Crystal; Symmetry; System; Functional; Remark; Result
C; Fd-3m; N on C's site next to S on C's site, charge 0, spin 1/2, about Cs symmetry, nucleus: C with 4 C at 1.53 to 1.57 Å, 2.89 Å from the atom with the most spin, mean of 2 alike; DD-PBE0 on HSE06 geometries; this charge is never the stable one; "A_iso(¹³C) 27.3 MHz; dipolar ¹³C hyperfine coupling constant T (A∥ = a_iso + 2T) 0.35 MHz; local spin population from Voronoi analysis 0.009 electrons"
4H-SiC; P63mc; Hg on Si's site, 4H polytype, charge -1, spin 1/2, on the hexagonal site of Si, about C1 symmetry, nucleus: C with 3 Si at 1.84 to 1.85 Å and 1 Hg at 2.22 Å, with the most spin; r²SCAN on HSE06 geometries; in a test radical the isotropic part was over 25% off the all-electron value; "A_iso(¹³C) 62.4 MHz; dipolar ¹³C hyperfine coupling constant T (A∥ = a_iso + 2T) 38.0 MHz"